First-principles data

When CsMnF₄·2H₂O (space group C2/c, monoclinic) is calculated with r²SCAN+U, the formation energy is -2.04 eV/atom. When Y₂Rh₃Ge₅ (space group Ibam, orthorhombic) is calculated with r²SCAN, the formation energy is -0.84 eV/atom. We ran r²SCAN on La6IrPd3 (space group P21/c) and found that its formation energy is -0.67 eV/atom. When SmPdTl (space group P-62m, hexagonal) is calculated with r²SCAN, the formation energy is -0.74 eV/atom. When C₁₀H₁₄MnO₁₂ (space group C2/c, monoclinic) is calculated with r²SCAN+U+rVV10, the formation energy is -0.73 eV/atom. We ran r²SCAN on Sc₂HfRh₃ (space group Cmmm, orthorhombic) and found that its formation energy is -1.02 eV/atom. When manganese aluminate (space group Imma, orthorhombic) is calculated with r²SCAN+U, the formation energy is -2.90 eV/atom. As measured, MnAl2O4 (Fd-3m) has a formation enthalpy of -2104.6 kJ/mol (298 K). When Nb₄Rh₅Bi₅ (space group I-4, tetragonal) is calculated with r²SCAN, the formation energy is -0.33 eV/atom. When Sc₄Ni₂PdCu (space group R-3m, rhombohedral) is calculated with r²SCAN, the formation energy is -0.52 eV/atom. When CaCuAu₄Ga₂ (space group R-3m, rhombohedral) is calculated with r²SCAN, the formation energy is -0.35 eV/atom. We ran r²SCAN on CuAg₁₄In (space group Amm2, orthorhombic) and found that its formation energy is 0.01 eV/atom. We ran r²SCAN on Sc2ZrSnB (space group P4/mmm) and found that its formation energy is -0.65 eV/atom. We ran r²SCAN+rVV10 on C13H9AgN4O3 (space group Cc) and found that its formation energy is -0.03 eV/atom. We ran r²SCAN on CaMgAuAl (space group Amm2, orthorhombic) and found that its formation energy is -0.57 eV/atom. When C₃H₈BrNPd (space group P2₁/c, monoclinic) is calculated with r²SCAN+rVV10, the formation energy is -0.19 eV/atom. We ran r²SCAN+rVV10 on CsBaHgBr₅ (space group C2/c, monoclinic) and found that its formation energy is -1.59 eV/atom.